Calculated properties

Crystal & Symmetry & System & Functional & Remark & Hole eff. mass (directional harmonic avg.) [m₀] \\
\hline
Pb3SSe2 & C2/c & - & r2SCAN+rVV10 & doubtful & 0.130 \\
Al4P2AsSb & Amm2 & - & MGGAC & - & 0.323 \\
Mg2Cd4S3Se3 & P3m1 & - & DFT-LDA & - & 0.315 \\
CaZn2As2 & P-3m1 & -3% biaxial strain parallel to (0001) & DFT-LDA & - & 0.146 \\